According to DD-PBE0 on HSE06 geometries, the S-W pair (S_O–W_Hf) in m-hafnium(IV) oxide (charge -1, spin 3/2, on the O site with 3 Hf at a mean 2.08 Å, about C1 symmetry, nucleus: Hf with 6 O at 2.09 to 2.21 Å and 1 S at 2.40 Å, 4.39 Å from the atom with the most spin) has a spin density integrated over the atom's Voronoi cell of 0.025 electrons. At the r²SCAN on HSE06 geometries level, the Al-N pair (Al_Si–N_O) in Si2N2O (disilicon dinitride oxide) in No. 36 (charge 0, spin 1, about C1 symmetry, nucleus: N with 2 Si at 1.69 Å and 1 Al at 1.79 Å, 2.89 Å from the atom with the most spin, mean of 2 alike) shows a spin density integrated over the atom's Voronoi cell of 0.068 electrons. According to PBEsol on HSE06 geometries, Fe on Ga's site next to Ge on Ga's site in wurtzite GaN in P63mc (charge +1, spin 5/2, about Cs symmetry, nucleus: Fe with 4 N at 1.95 to 2.01 Å, part of the defect and with the most spin) has a spin density integrated over the atom's Voronoi cell of 3.831 electrons. According to PBEsol on HSE06 geometries, the O-Sc pair (O_C–Sc_Si) in 4H-carborundum (4H polytype, charge 0, spin 1/2, on the hexagonal site of C and the quasi-cubic site of Si, about C1 symmetry, nucleus: Si with 4 C at 1.87 to 1.89 Å, 2.92 Å from the atom with the most spin) has a spin density integrated over the atom's Voronoi cell of 0.030 electrons. According to DD-PBE0 on HSE06 geometries, Pd substituting for Ga in GaAs (gallium monoarsenide) (charge -1, spin 1, about C3v symmetry, nucleus: Ga with 4 As at 2.41 to 2.47 Å, 3.95 Å from the atom with the most spin, mean of 3 alike) (remark: the ground state is unsure; sensitive to the k-mesh) has a spin density integrated over the atom's Voronoi cell of 0.013 electrons. At the PBEsol on HSE06 geometries level, the Si-Ti pair (Si_Zr–Ti_Zr) in monoclinic zirconium(IV) oxide in No. 14 (charge -1, spin 1/2, about C1 symmetry, nucleus: Zr with 7 O at 2.07 to 2.25 Å, 3.37 Å from the atom with the most spin) shows a spin density integrated over the atom's Voronoi cell of 0.006 electrons. At the r²SCAN on HSE06 geometries level, the N-Y pair (N_O–Y_Ge) in alpha-quartz germanium(IV) oxide (charge +1, spin 1/2, about C1 symmetry, nucleus: Y with 5 O at 2.05 to 2.81 Å and 1 N at 2.37 Å, part of the defect, 2.37 Å from the atom with the most spin) (remark: a lower, rearranged state exists) shows a spin density integrated over the atom's Voronoi cell of 0.004 electrons. At the r²SCAN on HSE06 geometries level, S on C's site in C in Fd-3m (charge -1, spin 1/2, about C2v symmetry, nucleus: C with 4 C at 1.52 to 1.55 Å, 3.75 Å from the atom with the most spin, mean of 4 alike) (remark: probably depends on the cell's size) shows a spin density integrated over the atom's Voronoi cell of 0.012 electrons. At the hybrid DFT (HSE06) level, Sc substituting for Hf in HfSiO4 (hafnium(IV) silicate) in No. 141 (charge 0, spin 1/2, about C1 symmetry, nucleus: Si with 4 O at 1.59 to 1.67 Å, 1.67 Å from the atom with the most spin) (remark: a lower, rearranged state exists) shows a spin density integrated over the atom's Voronoi cell of -0.011 electrons, a s-projected spin magnetization within the atom's PAW sphere of -0.003 electrons, a spin-up minus spin-down p occupation in the atom's PAW sphere of -0.008 electrons and a d-projected spin magnetization within the atom's PAW sphere of -0.002 electrons. At the DD-PBE0 on HSE06 geometries level, Ca on Y's site next to F on O's site in cubic Y2O3 in Ia-3 (charge -1, spin 1/2, on the Y site with 6 O at a mean 2.28 Å, about C1 symmetry, nucleus: Y with 5 O at 2.23 to 2.35 Å and 1 F at 2.34 Å, with the most spin) shows a spin density integrated over the atom's Voronoi cell of 0.152 electrons. According to DD-PBE0 on HSE06 geometries, the Si-vacancy pair (Si_Hf–V_O) in HfZrO4 (hafnium zirconate) in No. 7 (polar orthorhombic phase, Hf and Zr in alternate (001) planes, charge +1, spin 1/2, on the O site with 2 Hf and 2 Zr at a mean 2.19 Å, about C1 symmetry, nucleus: Zr with 6 O at 2.04 to 2.26 Å, 3.49 Å from the atom with the most spin) (remark: this charge is never the stable one) has a spin density integrated over the atom's Voronoi cell of 0.232 electrons. At the hybrid DFT (HSE06) level, the Hf-Mg pair (Hf_Al–Mg_Al) in AlN (aluminium nitride) (charge -1, spin 1/2, about Cs symmetry, nucleus: Hf with 5 N at 2.04 to 2.92 Å, part of the defect and with the most spin) shows a spin density integrated over the atom's Voronoi cell of 0.315 electrons, a s-projected spin magnetization within the atom's PAW sphere of 0.003 electrons, a spin-up minus spin-down p occupation in the atom's PAW sphere of 0.014 electrons and a d-projected spin magnetization within the atom's PAW sphere of 0.183 electrons. According to DD-PBE0 on HSE06 geometries, the F-vacancy pair (F_O–V_Si) in zircon (ZrSiO4) (charge 0, spin 1/2, about Cs symmetry, nucleus: Si with 4 O at 1.62 to 1.64 Å, 3.38 Å from the atom with the most spin) has a spin density integrated over the atom's Voronoi cell of 0.000 electrons. At the PBEsol on HSE06 geometries level, the Ru interstitial in corundum (aluminum(III) oxide) (charge 0, spin 1, about S6 symmetry, nucleus: Ru with 2 Al at 2.20 Å and 6 O at 2.22 Å, part of the defect and with the most spin) (remark: the ground state is unsure) shows a spin density integrated over the atom's Voronoi cell of 1.516 electrons. According to DD-PBE0 on HSE06 geometries, a substitutional Co atom in Ge (germanium) (at the measured lattice, charge -1, spin 1, about C3v symmetry, nucleus: Ge with 1 Co at 2.36 Å and 3 Ge at 2.43 to 2.47 Å, 2.36 Å from the atom with the most spin, mean of 3 alike) (remark: a mean over unlike nuclei or directions; sensitive to the k-mesh) has a spin density integrated over the atom's Voronoi cell of 0.035 electrons. At the PBEsol on HSE06 geometries level, F on O's site next to Li on Ga's site in beta-Ga2O3 in C2/m (charge +1, spin 1, on the Ga site with 4 O at a mean 1.84 Å and the O site with 3 Ga at a mean 1.91 Å, about Cs symmetry, nucleus: Ga with 4 O at 1.82 to 1.89 Å, 1.89 Å from the atom with the most spin, mean of 2 alike) shows a spin density integrated over the atom's Voronoi cell of -0.004 electrons.